Ca3La6BC2Ge3 in C2/m by r2SCAN => ⟨d⟩ from the Ge site to its 12 NNs 3.611 Å
Ag2Au6GeSb in C2 by PBEsol => ⟨d⟩ from the Ge site to its 12 NNs 2.913 Å